Simulation summary

intermediate in the aqueous cleavage of the Si-N bond of Si(NH2)3-NHSiH3 (a cluster model of silicon nitride) by HCl, 3 further explicit waters, etchant at 1 mol/L, its parts already together, associative path; at this point: adduct; B3LYP-D4/C-PCM; Si–N(leaving group) distance: 1.976 Å; Si–Cl bond distance (new bond): 2.414 Å; new bond–leaving group bond angle: 179 deg
the fourth transition state in the aqueous cleavage of the Si-N bond of Si(OSiH3)(NH2)2-NHSiH3 (a cluster model of silicon oxynitride) by water (helped by H3PO4), 3 further explicit waters, etchant at 1 mol/L, associative path; at this point: H transfer; B3LYP-D4/C-PCM; Si–N(leaving group) distance: 1.809 Å; absolute value of the imaginary frequency: 722 cm^-1
the third transition state in the aqueous cleavage of the Si-N bond of Si(NH2)2F-NHSiH3 (a cluster model of silicon nitride) by water, 4 further explicit waters, in pure water, associative path; at this point: 2 H transfers; B3LYP-D4/C-PCM; Si–N(leaving group) distance: 1.725 Å; absolute value of the imaginary frequency: 739 cm^-1
third intermediate in the aqueous cleavage of the Si-N bond of Si(NH2)3-N(SiH3)2 (a cluster model of silicon nitride) by HF2⁻ with NH4⁺, 3 further explicit waters, etchant at 1 mol/L, its parts already together, associative path; at this point: adduct; B3LYP-D4/C-PCM; Si–N(leaving group) distance: 1.842 Å
the first intermediate in the aqueous cleavage of the Si-N bond of SiH2(NH2)-NHSiH3 (a cluster model of hydrogen-rich nitride or polysilazane) by H3PO4, 3 further explicit waters, etchant at 1 mol/L, associative path; at this point: adduct; B3LYP-D4/C-PCM; Si–N(leaving group) distance: 1.732 Å; Si–O bond distance (new bond): 1.834 Å; new bond–leaving group bond angle: 90 deg
second intermediate formed during Si–N scission of Si(NHSiH3)(NH2)2-NHSiH3 (Si3N4 cluster model) by aqueous H3PO4, 3 further explicit waters, etchant at 1 mol/L, associative path; at this point: adduct; B3LYP-D4/C-PCM; Si–N(leaving group) distance: 1.997 Å; Si–O bond distance (new bond): 1.664 Å; new bond–leaving group bond angle: 86 deg
intermediate in the aqueous cleavage of the Si-N bond of Si(OH)3-NH2 (a cluster model of silicon nitride) by water (helped by HF), 3 further explicit waters, etchant at 1 mol/L, associative path; at this point: adduct; B3LYP-D4/C-PCM; Si–N(leaving group) distance: 1.939 Å
gaseous Si(NEt2)(OMe)3⁺, doublet, cation of: (diethylamino)trimethoxysilane; ωB97X-D3(BJ); r(Si-N): 1.827 Å; Si–O distance (center to ligand): 1.598 Å; min ∠N-Si-O: 101 deg; largest ∠N–Si–O: 105 deg; smallest O–Si–O bond angle: 112 deg; largest angle subtended at Si by two O atoms: 117 deg
fourth intermediate in the aqueous cleavage of the Si-N bond of Si(NH2)3-N(SiH3)2 (a cluster model of silicon nitride) by HF, 3 further explicit waters, etchant at 1 mol/L, associative path; at this point: adduct; B3LYP-D4/C-PCM; Si–N(leaving group) distance: 2.103 Å
the fourth intermediate in the aqueous cleavage of the Si-N bond of Si(NH2)2(OH)-NHSiH3 (a cluster model of silicon nitride) by water (helped by F⁻), 3 further explicit waters, etchant at 1 mol/L, associative path; at this point: adduct; B3LYP-D4/C-PCM; Si–N(leaving group) distance: 2.068 Å
first saddle point along the path for aqueous-phase Si–N cleavage by OH⁻ in a Si(NH2)3–NHSi(OH)3 cluster representing silicon nitride, 3 further explicit waters, etchant at 1 mol/L, associative path; at this point: Si-O forms and H transfer; B3LYP-D4/C-PCM; Si–N(leaving group) distance: 1.750 Å; absolute value of the imaginary frequency: 491 cm^-1; interatomic distance r(Si-O) for the developing bond: 2.098 Å; ∠(incoming group···central atom–leaving group): 87 deg
second TS of H3PO4-promoted hydrolytic Si–N bond scission in aqueous Si(OH)3-NHCH3 (a molecular model of SiCN), 3 further explicit waters, etchant at 1 mol/L, associative path; at this point: H transfer; B3LYP-D4/C-PCM; Si–N(leaving group) distance: 1.957 Å; absolute value of the imaginary frequency: 635 cm^-1
second TS of Si-N bond scission by H3PO4 in aqueous solution (Si(NH2)2F-NHSiH3 cluster model of silicon nitride), 1 further explicit water, etchant at 1 mol/L, associative path; at this point: 2 H transfers; B3LYP-D4/C-PCM; Si–N(leaving group) distance: 1.717 Å; absolute value of the imaginary frequency: 310 cm^-1
third intermediate in the aqueous cleavage of the Si-N bond of Si(OH)3-NH2 (a cluster model of silicon nitride) by NH2O⁻, 3 further explicit waters, etchant at 1 mol/L, associative path; at this point: adduct; B3LYP-D4/C-PCM; Si–N(leaving group) distance: 2.034 Å
first transition state in the aqueous cleavage of the Si-N bond of Si(NH2)3-N(SiH3)2 (a cluster model of silicon nitride) by water (helped by NH4⁺), 3 further explicit waters, etchant at 1 mol/L, associative path; at this point: Si-O forms and H transfer; B3LYP-D4/C-PCM; Si–N(leaving group) distance: 1.717 Å; absolute value of the imaginary frequency: 57 cm^-1; interatomic distance r(Si-O) for the developing bond: 2.648 Å; ∠(incoming group···central atom–leaving group): 86 deg
the first transition state in the aqueous cleavage of the Si-N bond of SiH(NH2)2-NHSiH3 (a cluster model of hydrogen-rich nitride or polysilazane) by water (helped by H3PO4), 3 further explicit waters, etchant at 1 mol/L, associative path; at this point: Si-O forms; B3LYP-D4/C-PCM; Si–N(leaving group) distance: 1.709 Å; absolute value of the imaginary frequency: 102 cm^-1; interatomic distance r(Si-O) for the developing bond: 2.409 Å; ∠(incoming group···central atom–leaving group): 82 deg
1st TS for Si-N cleavage with HF2⁻(aq) as the etching species and the Si(OH)3-NHCH3 cluster standing in for SiCN, 3 further explicit waters, etchant at 1 mol/L, associative path; at this point: Si-F forms; B3LYP-D4/C-PCM; Si–N(leaving group) distance: 1.871 Å; absolute value of the imaginary frequency: 133 cm^-1; interatomic distance r(Si-F) for the developing bond: 2.451 Å; ∠(incoming group···central atom–leaving group): 168 deg
1st TS for Si-N cleavage with HF2⁻(aq) as the etching species and the Si(NH2)3-NHCH3 cluster standing in for SiCN, 3 further explicit waters, etchant at 1 mol/L, associative path; at this point: Si-F forms; B3LYP-D4/C-PCM; Si–N(leaving group) distance: 1.846 Å; absolute value of the imaginary frequency: 142 cm^-1; interatomic distance r(Si-F) for the developing bond: 2.432 Å; ∠(incoming group···central atom–leaving group): 73 deg
fourth intermediate in the aqueous cleavage of the Si-N bond of Si(NH2)(OH)2-NH2 (a cluster model of silicon nitride) by HF with H3O⁺, 3 further explicit waters, etchant at 1 mol/L, its parts already together, associative path; at this point: adduct; B3LYP-D4/C-PCM; Si–N(leaving group) distance: 1.955 Å; Si–F bond distance (new bond): 1.637 Å; new bond–leaving group bond angle: 86 deg
first intermediate in the H3PO4-assisted hydrolysis of the Si-N bond of the silicon nitride cluster model Si(NH2)F2-NH2 in aqueous solution, 3 further explicit waters, etchant at 1 mol/L, associative path; at this point: adduct; B3LYP-D4/C-PCM; Si–N(leaving group) distance: 1.969 Å; Si–O bond distance (new bond): 1.662 Å; new bond–leaving group bond angle: 91 deg
an intermediate of the gas-phase reaction HN(CH3)2 + SiCl(OSiH3)3 → HCl + Si(OSiH3)3(N(CH3)2), singlet, whose only reacting bonds are the old H-N and the new Si-N; second reactant: a molecular model of a chloride; surface modeled: silica; ωB97X-D3(BJ); r_Si–N (bond formed during the reaction): 1.83 Å; Si-N Mayer bond order (bond formed by the reaction): 0.88
first transition state in the aqueous cleavage of the Si-N bond of Si(OSiH3)2(NH2)-NHSiH3 (a cluster model of silicon oxynitride) by HF, 3 further explicit waters, etchant at 1 mol/L, associative path; at this point: Si-F forms; B3LYP-D4/C-PCM; Si–N(leaving group) distance: 1.687 Å; absolute value of the imaginary frequency: 71 cm^-1; interatomic distance r(Si-F) for the developing bond: 2.548 Å; ∠(incoming group···central atom–leaving group): 77 deg
first intermediate in the aqueous cleavage of the Si-N bond of Si(OH)3-NHSi(CH3)3 (a cluster model of SiCN) by F⁻, 3 further explicit waters, etchant at 1 mol/L, associative path; at this point: adduct; B3LYP-D4/C-PCM; Si–N(leaving group) distance: 1.750 Å; Si–F bond distance (new bond): 1.784 Å; new bond–leaving group bond angle: 89 deg
second intermediate formed during Si–N scission of Si(NH2)2F-NHSiH3 (Si3N4 cluster model) by aqueous H2SO4, 3 further explicit waters, etchant at 1 mol/L, its parts already together, associative path; at this point: adduct; B3LYP-D4/C-PCM; Si–N(leaving group) distance: 1.694 Å; Si–O bond distance (new bond): 1.812 Å; new bond–leaving group bond angle: 92 deg